First-principles data

Fe on Mo's site beside a vacancy of S in free-standing monolayer 2H-MoS2 / r²SCAN+rVV10 (remark: not checked against measurements) / formation energy when neutral (from bcc Fe, bcc Mo and α-S): 5.11 eV